r2SCAN-D4//ωB97X-D3(BJ) (ωB97X-V for some structures) predicts that the reactant complex of the gas-phase oxygen transfer Ru(PhEt) + N2O → RuO(PhEt) + N2 (triplet; PhEt: ethylbenzene) (remark: not checked against measurements) has a H_rel (298 K, separated reactants as zero) of -98.2 kJ/mol. PBEsol on HSE06 geometries predicts that Y on Si's site in beta-Si3N4 (P63/m) (charge 0, spin 1/2, about Cs symmetry, nucleus: Si with 4 N at 1.70 to 1.73 Å, 1.73 Å from the atom with the most spin) (remark: the isotropic part lacks core polarization) has a ²⁹Si a_iso of 14.7 MHz and an axial spin-dipolar term b of the ²⁹Si A-tensor (A∥ = a_iso + 2b) of 0.41 MHz. rev-vdW-DF2 gives the reaction Ti(C6H6)(NH3)* → Ti(C6H6)(NH2)* + H* on N/Ti-terminated TiN(100) (remark: this method missed its lab check) an Ea from the adsorbed reactant of 0.38 eV. r2SCAN+rVV10 gives the W(110) surface carrying 1.2 adsorbed chlorine atoms per nm², with no termination before adsorption (0.85 nm² cell) a broken backbonds per supercell of 0.0. harmonic transition-state theory on optB88-vdW//rev-vdW-DF2 gives loss of the CH3NC(CH2)NCH3 ligand from Ru(CH3NC(CH2)NCH3)* to the Ru(10-11) surface, leaving Ru* (remark: the same calculation in rev-vdW-DF2 missed its lab check on barriers) a log10(kf/s⁻¹) at 200 °C of 4.8, a log10(kf/s⁻¹) at 300 °C of 6.3, a log10(kf/s⁻¹) at 400 °C of 7.3 and a lg(k_rev/s⁻¹) at 300 °C, site-normalised, unit coverages of 5.3. r2SCAN with semicore states predicts that an O atom (bonded to 2 Ga and 1 Zn at 1.82 to 1.95 Å) in a-InGaZnO (In:Ga:Zn = 5:1:6) (defect-free, quenched sample 4) (remark: such values missed their lab check; a learned potential made the glass) has a ¹⁷O quadrupole coupling constant (C_Q) of 5.21 MHz. r2SCAN with a full core hole gives an O atom (neighbours Ga at 1.82 Å (which has 4 O), Zn at 1.95 Å (4 O), Zn at 1.99 Å (4 O); 2.77 Å from the defect) at an O vacancy (charge +2; the missing O was bonded to 1 In, 2 Ga and 1 Zn; nearest metals Zn at 2.3 Å, In at 2.6 Å, Ga at 2.8 Å, Ga at 2.9 Å and Ga at 3.1 Å) in amorphous In-Ga-Zn oxide (In:Ga:Zn = 1:3:6) (1 eV broadening, energy scale calibrated to ZnO's measured peak) (remark: such values missed their lab check; a learned potential made the glass) an O K-edge onset energy (σ = 0.25 Mb) of 531.89 eV, an absorption-weighted mean photon energy ⟨E⟩ at the O K edge from 528 to 548 eV of 538.33 eV, a location of the 1st of 2 maxima in the O K-edge absorption cross-section of 534.6 eV and an O K-edge XAS peak position (peak 2 of 2) of 543.4 eV. DD-PBE0 on HSE06 geometries predicts that a substitutional P impurity at the Hf site (PHf) in monoclinic HfO2 (P21/c) (charge 0, spin 1/2, about C1 symmetry, nucleus: O with 3 Hf at 2.06 to 2.16 Å, 2.76 Å from the atom with the most spin) (remark: this charge is never the stable one) has an isotropic ¹⁷O HFCC of -14.8 MHz, an A_dip(¹⁷O) (A∥ = A_iso + 2A_dip) of -4.15 MHz, a ¹⁷O quadrupolar coupling constant CQ of -0.91 MHz and a N↑ − N↓ in the atom's Voronoi cell of 0.030 electrons. LAK on r2SCAN geometries gives ZnO (P63mc) at a doping level of 2.6×10²¹ cm⁻³ (6.25% substitution of Zn by Y) (periodic array of neutral dopants, at the undoped r2SCAN lattice, no spin-orbit coupling) (remark: not checked against measurements) a root-mean-square matrix element for electron scattering by dopants, multiplied by the cell volume, at wavevector transfer 0.60 Å⁻¹ and 1.05 eV from the band edge of 30 eV Å³. RPBE//rev-vdW-DF2 predicts that c-[CCH2CH2CCHCH2CH2CH]* + O* → c-[CCCH2CH2CCHCH2CH2]* + OH* on Ir(211) (remark: not checked against measurements) has a ΔEr (each adsorbed species calculated separately) of -0.59 eV. DFT-r2SCAN gives a Si dangling bond back-bonded to three O atoms near the interface of SiO2 on the polar (0001) and (000-1) faces of 4H-SiC (4.6 Å into the amorphous SiO2 from interface 1, the Si face, (0001), of 4H-SiC against SiO2, total charge 0, reaction: Si-H + H2O → Si-OH + H2) (remark: one path at one site in one model; only H's modes are counted; not checked against measurements) a zero-point vibrational energy (ZPVE) correction to the forward barrier height, with H of -0.155 eV, a zero-point energy contribution to the forward reaction barrier for deuterium of -0.110 eV, a change in reverse barrier height due to zero-point energy, H case of 0.056 eV, a zero-point energy correction to the reverse barrier for deuterium of 0.040 eV, a ΔZPE of reaction for H of -0.211 eV and a ZPE correction to the reaction energy (D) of -0.149 eV. LAK on r2SCAN geometries predicts that a Ga atom (bonded to 4 O at 1.82 to 1.87 Å) in InGaZnO4 in a low-density amorphous state at 4.75 g/cm³ (defect-free, quenched sample 2) (remark: such values missed their lab check; a learned potential made the glass) has a ⁷¹Ga quadrupole coupling C_Q (eQV_zz/h) of 23.4 MHz. DFT-HSE06 predicts that a substitutional Ca impurity at the Sn site (CaSn) in inverse spinel SnZn2O4 (P4122) has a shortest Ca–O bond length, q = -2 of 2.21 Å and a Ca off-site displacement, q = -2 of 0.08 Å. r2SCAN+rVV10//rev-vdW-DF2 gives the elementary step CH3NHCH2CH2* → CH3NHCH2CH* + H* at the Ni/Si-terminated (111) surface of NiSi (remark: not checked against measurements) a ΔEr (each adsorbed species calculated separately) of -0.36 eV. DFT-r2SCAN predicts that an O atom (bonded to 3 Ga; 3.02 Å from the defect) at interstitial H (charge -1; as H on metal; nearest metals Zn at 1.7 Å, Ga at 1.7 Å, Zn at 3.1 Å, Ga at 3.2 Å and Zn at 3.2 Å) in amorphous Ga-Zn-O with Ga:Zn = 5:1 (remark: such values missed their lab check; a learned potential made the glass; usually not the lowest form at this charge; includes a lasting rearrangement of the glass) has a ¹⁷O quadrupole coupling constant (C_Q) of 6.35 MHz and an asymmetry ηQ of the quadrupole coupling tensor of 0.32. transition-state theory on r2SCAN+rVV10 predicts that the reaction InMe3 → InMe2* + Me* (InMe3 = trimethylindium) at a full inhibitor layer of butanethiol (bound by BuSH → C4H9S* + ½ H2; 5.9 per nm²) on bare Mo(110) (1.54 nm² cell, gas at 10 Pa) (remark: not checked against measurements; a higher saddle may lie on the way; from a constrained structure, not a true saddle; the inhibitors move aside, over an unknown barrier; with estimated vibrations) has an Arrhenius parameter Ea for the rate constant from the adsorbed state at 250 °C of 1.93 eV, a log10 of the prefactor of the reaction from the adsorbed state in s⁻¹ at 250 °C of 10.8, a log10 of the first-order rate constant for reaction of the adsorbed species, in s⁻¹, at 250 °C of -7.8, a log10(k_rev/s⁻¹) at 250 °C of 8.4 and a log10(r_fwd / s⁻¹) per site at 250 °C, reverse reaction neglected of -16.6.